* Pt(111) without adsorbates, one impact of a neutral 6.8 eV Xe atom, incidence angle 30° from the surface normal, impact parameters 1.24 and 1.32 Å to two top-layer Pt atoms, slab at 0 K, depth measured from the topmost host atom, positive inward: r2SCAN molecular dynamics (remark: one trajectory, not a mean) slab kinetic energy at 366.9 fs 1.55 eV